According to r2SCAN+rVV10, Hf1 O8 Si3 (C2, No. 5) (on the lattice of GeSi3O8) (remark: doubtful) has a harmonic mean of the directional hole effective masses of 3.073 m_e.